Crystal; Case; Functional; Remark; Result
pristine am-InGaZnO4 surface; O atom (bonded to C) of intact adsorbed CoCp(CO)2, coverage 0.86 per nm²; r²SCAN ΔSCF on r²SCAN+rVV10 geometries; "not checked against measurements; one small patch, and a learned potential made the glass; a bond of the surface opens"; "core-level O 1s binding-energy shift (relative to O bonded to C in gaseous CoCp(CO)2) 0.14 eV; initial-state part of the O 1s shift (relative to O bonded to C in gaseous CoCp(CO)2) 1.20 eV; final-state (screening) part of the O 1s shift (relative to O bonded to C in gaseous CoCp(CO)2) -1.06 eV"
adsorbate-free Ru (0001) facet; "O atom (bonded to C, and to Ru of the surface; one of 2 alike) of intact adsorbed CoCp(CO)2, coverage 0.99 per nm²"; r²SCAN ΔSCF on r²SCAN+rVV10 geometries; "not checked against measurements; at best metastable, as a reacted form is lower"; "core-level O 1s binding-energy shift (relative to O bonded to C in gaseous CoCp(CO)2, after adding the adsorbate-free surface's work function) -3.24 eV; initial-state part of the O 1s shift (relative to O bonded to C in gaseous CoCp(CO)2, after adding the adsorbate-free surface's work function) 0.02 eV; final-state (screening) part of the O 1s shift (relative to O bonded to C in gaseous CoCp(CO)2, after adding the adsorbate-free surface's work function) -3.26 eV"
SiO2/Si0.75Ge0.25(110) system with the in-plane lattice parameter fixed to that of Si; "O atom (bonded to 2 Si at 1.64 Å with an angle of 149°; 2.5 Å from the defect's centre; 2.9 Å into the amorphous SiO2 from the interface) at an O vacancy (charge 0; 0.9 Å into the amorphous SiO2 from the interface) in a stack"; PBEsol ΔSCF on HSE06 geometries; "atoms' shifts narrowly missed their lab check; one small model of the interface"; "O 1s core-electron binding energy shift (ΔCEBE), zeroed at the interior average of the amorphous SiO2 film without the defect -0.45 eV; initial-state part of ΔE_B(O 1s) w.r.t. the mean E_B of interior sites in amorphous SiO2 with the defect absent 0.14 eV; ΔBE(O 1s), final-state component, w.r.t. avg. BE inside defect-free a-SiO2 -0.59 eV"
o-Hf0.5Zr0.5O2(100) on a-SiO2; "O atom (bonded to 1 Si at 1.67 Å, 1 Zr at 2.03 Å and 1 Hf at 2.32 Å; 2.0 Å from the defect's centre; 0.1 Å into the amorphous SiO2 from the interface) at an O vacancy (charge 0; 0.3 Å into the orthorhombic Hf0.5Zr0.5O2 from the interface) in a stack"; r²SCAN ΔSCF on HSE06 geometries; "atoms' shifts narrowly missed their lab check; one small model of the interface; the alloy is an ordered stand-in"; O 1s BE shift vs. the same atom without the defect -0.32 eV